DFT results

Q: What does r2SCAN + T-matrix give for interstitial Fe (Fe_i) in β-silicon nitride (defect charge +1, spin magnetic moment 3 μ_B) (remark: not checked against measurements; the defect's scattering is probably a little low; a weak resonance can come from the cell's size; leaves out scattering by the defect's spin or reorientation; this method makes the pure crystal's conductivity far too high)?
A: The resonant phonon-scattering frequency is 3.9 THz.

Q: What does transition-state theory on ωB97M-V//PBE0-D3(BJ) give for the gas-phase reaction MoO(OtBu)4 → MoO(OH)(OtBu)3 + Me2C=CH2 (remark: not checked against measurements)?
A: The log10 of the high-pressure rate constant in s⁻¹ (200 °C) is -6.7, the log10 of the high-pressure rate constant in s⁻¹ (300 °C) is -3.1 and the log10 of the high-pressure rate constant in s⁻¹ (400 °C) is -0.5.

Q: What does r2SCAN+rVV10 give for the reaction Si-O + HBr → Si-Br + H-O of one molecule with one Si-O bond in organosilicate glass (SiCOH) with CH3/Si = 1 (Si22C22O33H66 model) (for one reaction site picked to give a low-energy product, where O joining 2 Si at 128° is displaced from Si bonded to 3 O and 1 C, breaking a 1.65 Å bond) (remark: this method missed its lab check on reaction energies; the glass is a bond-switching model)?
A: The free energy of reaction (each gas at 1 bar, 25 °C) is 0.30 eV, the free energy of reaction (each gas at 1 bar, 400 °C) is 0.84 eV and the free energy of reaction (each gas at 1 bar, 900 °C) is 1.53 eV.

Task: estimate the vdW-DF2 result for F2 adsorbate on the unpassivated Ta-terminated θ-TaN(0001) surface (coverage 1.12 per nm², reacted: split into 2 × F (on Ta), 1 F-F bond opened) (remark: the same calculation in r2SCAN+rVV10 missed its lab check; the surface is metastable, as it has a lower form).
Answer: reactive adsorption energy from the gas (negative if exothermic) -9.79 eV